{"compound": "Ca3YCu4O8", "space_group": "I4/mmm", "method": "r2SCAN meta-GGA", "transparency bandwidth above the lowest plasmon energy [eV]": 0.00, "width of the hyperbolic energy window [eV]": 1.07, "C*": 30, "CIE 1976 lightness (L*)": 51, "redness (a*)": 26, "b* (yellowness/blueness)": 15}